Simulation summary

- gas-phase silyl group transfer between MoOCl$_3$ and Si$_2$Cl$_6$ producing MoO(SiCl$_3$)Cl$_2$ and SiCl$_4$: ωB97X-D3(BJ) Mo-Cl distance (reacting bond in the first reactant) 2.24 Å, Mo-Cl Mayer bond order (reacting bond in the first reactant) 1.09, Hirshfeld charge on the Mo in the first reactant 0.76 e, Si-Si distance (reacting bond in the second reactant) 2.31 Å, Si-Si Mayer bond order (reacting bond in the second reactant) 0.90, Hirshfeld charge on the Si at the reaction site in the second reactant 0.24 e